DFT results

[rev-vdW-DF2] reaction Al(N(CH3)2)2(Me-amd)* → Al(N(CH3)2)(Me-amd)* + N(CH3)2* on Al/Cu-terminated η2-CuAl(001) (axes b < c < a), Me-amd: N,N'-dimethylacetamidinate (remark: the barrier may be too low, as DFT didn't follow the whole path): Al-N distance in the transition state (breaking bond) = 2.90 Å, magnitude of the transition state's imaginary frequency (rigid slab) = 107 cm-1, net Bader charge on the adsorbate in the transition state = -0.59 e, zero-point correction to the forward barrier = -0.07 eV
[rev-vdW-DF2] the reaction Al(N(CH3)2)2I* → Al(N(CH3)2)I* + N(CH3)2* on Al/Cu-terminated θ-CuAl2(101): Al-N distance in the transition state (breaking bond) = 2.97 Å, magnitude of the transition state's imaginary frequency (rigid slab) = 77 cm-1, net Bader charge on the adsorbate in the transition state = -0.81 e, zero-point correction to the forward barrier = -0.06 eV
[rev-vdW-DF2] the reaction AlH3(N(CH3)3)* → AlH3* + N(CH3)3* on Al-terminated Al3Ta(110) precovered with 17.2 Al per nm², 1.4 nm² cell: Al-N distance in the transition state (breaking bond) = 3.31 Å, magnitude of the transition state's imaginary frequency (rigid slab) = 8 cm-1, net Bader charge on the adsorbate in the transition state = -0.96 e, zero-point correction to the forward barrier = -0.08 eV